Formula, Case, Functional, Remark, Result
OH-functionalized amorphous HfO2 (6.7 groups/nm²), "reaction O-AlMeCl* + H2O → O-AlCl(OH)* + CH4 (co-reactant's ligand exchange; following O-H* + AlMe2Cl → O-AlMeCl* + CH4; the grafted Al is bonded to one O and one OH of the surface), A_cell = 1.19 nm²", r²SCAN+rVV10, one patch of a glass that a learned potential made, "highest occupied level of the slab (after the step, with any gaseous product gone, relative to vacuum) -6.13 eV; lowest unoccupied level of the slab (after the step, with any gaseous product gone, relative to vacuum) -1.80 eV; change in the cell's outward dipole (after the step, with any gaseous product gone, from the surface before the step) 0.18 e Å"
a-InGaO (In:Ga = 1:1), "Ga atom (bonded to 5 O at 1.89 to 1.98 Å), non-defective cell, melt-quench realization 7", LAK on r²SCAN geometries, such values missed their lab check; a learned potential made the glass, quadrupole coupling C_Q of ⁷¹Ga 23.9 MHz
"amorphous mixed oxide of indium, gallium and zinc in the atomic proportions 3:1:1", "Zn atom (bonded to 4 O; 2.71 Å from the defect) at interstitial H (charge -1; as a hydroxyl; nearest metals Zn at 2.5 Å, Ga at 2.7 Å, In at 2.7 Å, Zn at 2.7 Å and In at 2.9 Å)", r2SCAN, "not checked against measurements; a learned potential made the glass; it may ionize in a larger cell; metals trap two of the electrons, and in HSE06 such forms are almost never as stable as charge +1; without the cell's charged background, about 0.2 eV higher per unit of positive charge; with the core hole its sign may differ", initial-state Zn 1s binding-energy shift (relative to its element's mean in the defect-free film) -0.25 eV; initial-state Zn 1s binding-energy shift (relative to the same atom without the defect) 0.07 eV
3C-silicon carbide, "Si vacancy defect paired with O at the C position, energetically preferred configuration in each charge state", r2SCAN, not checked against measurements, "relaxation volume (charge +1, Fermi level at the valence band top) 0.2 Å³; relaxation volume (charge +1, Fermi level at the conduction band bottom) -0.3 Å³; slope of the formation energy with tensile biaxial strain in the (001) plane (charge +1, Fermi level at the valence band top, minimum over orientations) -19 meV/%; slope of the formation energy with tensile biaxial strain in the (001) plane (charge +1, Fermi level at the valence band top, maximum over orientations) 5 meV/%; slope of the formation energy with tensile strain under uniaxial stress along [110] (charge +1, Fermi level at the valence band top, minimum over orientations) -34 meV/%; slope of the formation energy with tensile strain under uniaxial stress along [110] (charge +1, Fermi level at the valence band top, maximum over orientations) 40 meV/%"